Simulation summary

Crystal; System; Method; Remark; Result
Si(100)-(2×1), with one H on each dimer atom; band of the C-H stretch of CH bonded to two C and Hf (5 modes per cell) at the reacting site after the step Si-H* + HfCp(NMe2)3 → Si-Hf(C5H5)(NMe2)2* + HNMe2, 1.2 nm² cell; rev-vdW-DF2; "not checked against measurements; the product may have lower forms"; integrated IR absorption intensity per cell, polarised along the surface normal 1.7 km/mol
NH2/H-terminated AlN(10-10) (one NH2 on each surface Al, one H on each surface N); band of the Al-N stretch of NH2 bonded to Al and Hf (one mode per cell) at the reacting site after the step N-H* + Hf(NEtMe)4 → N-Hf(NEtMe)3* + HNEtMe, simulation cell of 0.9 nm²; rev-vdW-DF2; "not checked against measurements; the product may have lower forms"; integrated IR absorption intensity per cell, polarised along the surface normal 18 km/mol
α-cristobalite SiO2(101) with a single-silanol density of 4.9 nm⁻²; "band of the Si-O stretch of OH bonded to Hf and Si (mixed with the motion of the slab's own bonds; one mode per cell) at the reacting site after the step O-H* + Hf(OMe)4 → O-Hf(OMe)3* + MeOH, simulation cell of 1.6 nm²"; DFT-PBEsol; "not checked against measurements; the product may have lower forms; rough, from few k-points"; infrared intensity per cell, sum of the two in-plane polarizations 170 km/mol
zinc-blende ZnS(110), with one H2S for each top Zn, a third of them split into SH and H; "band of the rock of SH2 bonded to Zn (mixed with the wag of SH2 bonded to Zn; the higher in wavenumber of 2 such; one mode per cell), 1.2 nm² cell"; rev-vdW-DF2; not checked against measurements; integrated IR absorption intensity per cell, polarised along the surface normal 0.0 km/mol
β-Si3N4(0001) with 6.0 NH2/nm² and 6.0 NH/nm²; "band of the umbrella of CH3 bonded to N (mixed with the antisymmetric deformation of CH3 bonded to N; 4 modes per cell) at the reacting site after the step N-H* + SiMe2(NMe2)2 → N-SiMe(NMe2)2* + CH4, simulation cell of 1.5 nm²"; DFT-PBEsol; "not checked against measurements; the product may have lower forms"; integrated IR absorption intensity per cell, polarised along the surface normal 4.6 km/mol
bare (0001)-oriented Ru; "band of the Ru-C stretch of CH bonded to two C and Ru (mixed with the skeletal bend at CH bonded to two C and Ru; the higher in wavenumber of 2 such; one mode per cell) at the reacting site after the step aniline → NHPh* + H* (aniline dissociates at a bond to H), simulation cell of 1.0 nm²"; r²SCAN+rVV10; "not checked against measurements; the product may have lower forms"; integrated IR absorption intensity per cell, polarised along the surface normal 0.0 km/mol
germanium (100)-(2×1) surface with one OH group and one hydrogen atom per dimer and the groups lined up on one side of the row; "band of the torsion of OH bonded to Ge (the lower in wavenumber of 2 such; one mode per cell) at the reacting site after the step O-H* + SiMe3(NMe2) → O-SiMe3* + HNMe2, simulation cell of 1.3 nm²"; r²SCAN+rVV10; "not checked against measurements; this method's intensities are noisy on Si and Ge, and weak ones by twofold or more; the product may have lower forms"; integrated IR absorption intensity per cell, polarised along the surface normal 1.3 km/mol
hydroxylated monoclinic HfO2(-111) with terminal and bridging OH densities of 2.3 and 2.3 nm⁻² respectively; "band of the torsion of OH bonded to Hf (mixed with the Hf-O stretch of OH bonded to Hf; one mode per cell) at the reacting site before the step O-H* + SiMe3(NMe2) → O-SiMe3* + HNMe2, simulation cell of 1.3 nm²"; r²SCAN+rVV10; not checked against measurements; integrated IR absorption intensity per cell, polarised along the surface normal 62 km/mol
chlorinated α-Al2O3(0001), with 5.1 terminal Cl and 5.1 bridging OH per nm²; band of the O-H stretch of OH bonded to three Al (7 modes per cell), simulation cell of 1.4 nm²; DFT-PBEsol; not checked against measurements; integrated IR absorption intensity per cell, polarised along the surface normal 160 km/mol
fluorinated hexagonal La2O3(0001), with 15.0 F per nm²; "band of the skeletal bend at La bonded to five F and three O (mixed with the antisymmetric La-O stretch of O bonded to three La; the higher in wavenumber of 2 such; one mode per cell), simulation cell of 1.2 nm²"; r²SCAN+rVV10; "not checked against measurements; one of several forms of this termination"; integrated IR absorption intensity per cell, polarised along the surface normal 48 km/mol
hydrogen-terminated Si0.5Ge0.5(100) (2×1 reconstruction, one hydrogen atom at each end of every dimer); "band of the antisymmetric C-H stretch of CH3 bonded to N (the lower in wavenumber of 2 such; 9 modes per cell) at the reacting site after the step Si-H* + Hf(NMe2)4 → Si-Hf(NMe2)3* + HNMe2, simulation cell of 1.2 nm²"; rev-vdW-DF2; "not checked against measurements; one random arrangement of the alloy; the product may have lower forms"; integrated IR absorption intensity per cell, polarised along the surface normal 110 km/mol
bare Cu(111); "band of the bend of CH bonded to two C (the 5th highest in wavenumber of 8 such; 2 modes per cell) at the reacting site after the step aniline → NHPh* + H* (aniline dissociates at a bond to H), 0.9 nm² cell"; DFT-PBEsol; "not checked against measurements; the product may have lower forms"; integrated IR absorption intensity per cell, polarised along the surface normal 0.2 km/mol
H-covered In0.5Ga0.5P(001)-2×2; "band of the scissor of PH2 bonded to P (one mode per cell) at the reacting site after the step PH3(g) + H* → PH2* + H2(g) (at a surface P atom; with one H on each dimer), simulation cell of 1.3 nm²"; r²SCAN+rVV10; "not checked against measurements; the product may have lower forms"; integrated IR absorption intensity per cell, polarised along the surface normal 6.9 km/mol